Calculated properties

| Formula | System | Theory | Remark | Result |
|---|---|---|---|---|
| Cu solute at the (10-13)[1-210] symmetrical tilt grain boundary in hcp Ru | Ru-site substitution, d = 3.6 Å from the GB plane, GB area per solute 0.67 nm² | DFT-r2SCAN | this method missed its lab check | E_seg relative to a substitutional site in bulk Ru (negative if bound) -0.09 eV |
| Ti at the coincidence interface of Ru(0001) with Ti-terminated TiN(111) | one solute per 1.01 nm² of interface, lattice-matched at 16:13 surface cells with a 13.9° twist, mismatch strain of 0.3% and 0.3% taken up by TiN | DFT-PBEsol | not checked against measurements; an idealized interface, with no sites tried inside the TiN | lowest segregation energy, referenced to a substitutional site in bulk Ru (negative values favour segregation) -0.20 eV |